formula, space group, system, functional, remark, surface energy σ [J m⁻²]
NiPt, P-6m2, "(11-20) face, 6.7 Å film", MEAM (force field), -, 2.01
HfSiV2, Fm-3m, "(110) face, 6.5 Å film", MACE-MPA-0 (machine-learned potential), -, 1.77
Co2MoNb3, Fmm2, "(110) face, 8.5 Å film", DFT-PBE, doubtful: it includes the strain energy of another functional's geometry, 2.80
HfO2 (hafnium oxide), Pca21, "(100) face, 7.9 Å film", DFT-PBE, -, 1.18
InGa2As3, Cmc21, "(110) surface, 4.0 Å film", DFT-PBEsol, -, 0.48
HfTiC2, R-3m, "(11-20) surface, 8.0 Å film", DFT-PBE, -, 3.47
L12 Co3Ta, -, "(111) face, 10.4 Å film", MACE-MPA-0 (machine-learned potential), -, 2.56
CMoW, P21212, "(010) face, 7.8 Å film", PET-OMat-S (machine-learned potential), -, 2.97
K4ZnPAs, R3m, "(11-20) surface, 11.3 Å film", PW91, doubtful: it includes the strain energy of another functional's geometry, 0.34
Ta2CSe, P-6m2, "(11-20) surface, 4.8 Å film", DFT-PBE, -, 1.68
CdZn4SSe4, Imm2, "(100) surface, 4.0 Å film", DFT-PBEsol, -, 0.34
IrPtGeSi, P21/m, "(010) surface, 5.4 Å film", PET-OMat-S (machine-learned potential), -, 1.49